CdBe$_{2}$S$_{2}$Se in Imm2, orthorhombic, -1.6% uniaxial deformation along [100] by r2SCAN meta-GGA => volume 18.1 Å³/atom
TaRuRhCu in Pmmm, orthorhombic by TM => volume 14.0 Å³/atom